Calculated properties

| formula | symmetry | system | measured | method | remark | result |
|---|---|---|---|---|---|---|
| AlGa₃As₄ | Amm2 | phosphorus at the arsenic position (P_As) (next to 4 Ga), 1 out of 16 | - | PW91 | doubtful: it includes the strain energy of another functional's geometry | ΔE_sub -0.1 eV |
| Pt₄SSe₇ | - | neutral platinum-on-selenium antisite (Pt_Se) (site 1 of 5) in a sheet, vs. pure elements, 24 atoms/cell | - | r2SCAN | doubtful: it includes the strain energy of another functional's geometry | defect formation energy 2.1 eV |
| GeC₅ (112̄0) surface | P3m1 | 4.1 Å slab | - | rev-vdW-DF2 | doubtful: it includes the strain energy of another functional's geometry | surface formation energy 1.6 J/m2 |
| WVGe₂Si₂ | Amm2 | neutral vanadium-on-tungsten antisite, vs. pure elements, 36 atoms/cell | - | r2SCAN+rVV10 | doubtful: it includes the strain energy of another functional's geometry | defect formation energy -0.4 eV |
| NbHfC₂ | R3̄m | neutral oxygen interstitial (Oᵢ), 28-atom supercell | - | LDA | - | density of states N(E) averaged over approximately EF ± 0.4 eV 0.258 states/eV per atom |
| SnCdSb₂ (112̄0) surface | R3m | 4.7 Å slab | - | PBEsol | - | electron affinity 4.1 eV |
| HgCdSeTe (112̄0) surface | R3m | 6.7 Å slab | - | MACE-MPA-0 (machine-learned potential) | - | surface formation energy 0.1 J/m2 |
| Mg₄Se₃Te (010) surface | Cm | 6.4 Å slab | - | LDA | - | E_vac − E_VBM 5.9 eV |
| Al₂InN₃ | P3m1 | neutral nitrogen vacancy (V_N) (site 1 of 6), 36-atom supercell | - | vdW-DF-C09 | doubtful | net magnetic moment of the simulation cell (spin only) 0.107 μ_B; largest atomic spin magnetic moment 0.020 μ_B |
| SiMoN₂H₄ | Amm2 | 2D slab, 1-layer | - | rev-vdW-DF2 | - | vertical distance between the top and bottom atoms 3.205 angstrom; unit-cell parameter a 3.168 angstrom; lattice parameter b 6.053 angstrom |
| BaZnF4 | Cmc21 | (110) surface, 8.0 Å film | - | r2SCAN | - | electron affinity 1.2 eV |
| In₂CdSe₄ (101) surface | I4̄2m | 15.5 Å slab | bulk In2CdSe4 (α): band gap 1.51 eV (300 K, indirect, unpolarized, absorption) | HSE06@PBE | - | computed E_gap 1.6 eV |